First-principles data

Calculations on LaTiSn3 (space group P63/mmc) with r2SCAN meta-GGA yield a minimum Ti–Sn interatomic distance of 2.77 Å and a minimum La–Sn interatomic distance of 3.47 Å.
Calculations on Sr3Ni4Sn4 (space group I-43m) with r2SCAN meta-GGA yield a d ln M/d ln V of 0.44 and a bulk modulus (K) of 70.2 GPa.
With HSE06 hybrid DFT, we obtain for Na4BaCl6 (space group Cmcm) a calculated minimum direct energy gap of 6.44 eV and a calculated band gap with SOC of 6.30 eV.
With HSE06 hybrid DFT, we obtain for Rb2PbPuS4 (space group P2/m) a calculated minimum direct energy gap of 1.20 eV.